Simulation summary

r2SCAN predicts that the lanthanum rhodium indium germanide La2Rh3InGe4 (P-4m2, #115) has a shear modulus of 37.2 GPa, a Young's modulus of 101 GPa, a Poisson ratio of 0.36, a density of 8.37 g/cm³, a hydrostatic bulk modulus of 119 GPa and a universal anisotropy index of 0.69. r2SCAN gives Sc2CuAu2ZnAl2 (P-4m2, #115) a shear modulus of 37.2 GPa, a Young's modulus of 101 GPa, a Poisson ratio of 0.36, a density of 8.41 g/cm³, a hydrostatic bulk modulus of 120 GPa and a universal anisotropy index of 2.1. r2SCAN predicts that the strontium aluminum oxide Sr6Al7O16 (I-43d, #220) has a shear modulus of 50.1 GPa, a Young's modulus of 129 GPa, a Poisson ratio of 0.29, a density of 3.42 g/cm³, a hydrostatic bulk modulus of 100 GPa and a universal anisotropy index of 0.05. r2SCAN predicts that Sc2Ni6Ga intermetallic (C2/m, #12) has a shear modulus of 50.3 GPa, a Young's modulus of 136 GPa, a Poisson ratio of 0.35, a density of 7.14 g/cm³, a hydrostatic bulk modulus of 154 GPa and a universal anisotropy index of 0.85. r2SCAN+rVV10 predicts that the cesium silver selenide CsAg3Se2 (C2/m, #12) has a shear modulus of 14.4 GPa, a Young's modulus of 38.2 GPa, a Poisson ratio of 0.32, a density of 6.65 g/cm³, a hydrostatic bulk modulus of 35.8 GPa and a universal anisotropy index of 1.2. r2SCAN+rVV10 predicts that InSb2Se (Cm, #8) has a shear modulus of 17.8 GPa, a Young's modulus of 45.2 GPa, a Poisson ratio of 0.27, a density of 6.34 g/cm³, a hydrostatic bulk modulus of 27.8 GPa and a universal anisotropy index of 1.8. r2SCAN predicts that the yttrium zinc gallium germanide Y3ZnGa3Ge2 (P-62m, #189) has a shear modulus of 41.4 GPa, a Young's modulus of 106 GPa, a Poisson ratio of 0.28, a density of 6.34 g/cm³, a hydrostatic bulk modulus of 81.5 GPa and a universal anisotropy index of 0.30. r2SCAN predicts that the thulium cobalt silicide TmCoSi2 (Cmcm, #63) has a shear modulus of 63.4 GPa, a Young's modulus of 165 GPa, a Poisson ratio of 0.30, a density of 7.56 g/cm³, a hydrostatic bulk modulus of 137 GPa and a universal anisotropy index of 0.22. r2SCAN+U gives Sr3Fe2(SeO3)6 (R-3c, #167) a shear modulus of 27.7 GPa, a Young's modulus of 70.9 GPa, a Poisson ratio of 0.28, a density of 4.26 g/cm³, a hydrostatic bulk modulus of 50.4 GPa and a universal anisotropy index of 0.94. r2SCAN gives the lanthanum gold aluminum germanide LaAu2AlGe (P4/nmm, #129) a shear modulus of 45.8 GPa, a Young's modulus of 120 GPa, a Poisson ratio of 0.31, a density of 10.1 g/cm³, a hydrostatic bulk modulus of 104 GPa and a universal anisotropy index of 0.34. r2SCAN gives AuAsF6 (Ia-3, #206) a shear modulus of 4.7 GPa, a Young's modulus of 13.5 GPa, a Poisson ratio of 0.44, a density of 5.97 g/cm³, a hydrostatic bulk modulus of 40.8 GPa and a universal anisotropy index of 7.1. r2SCAN predicts that Sr2EuMoO6 (P21/c) has a shear modulus of 56.8 GPa, a Young's modulus of 148 GPa, a Poisson ratio of 0.31, a density of 6.00 g/cm³, a hydrostatic bulk modulus of 128 GPa and a universal anisotropy index of 0.26.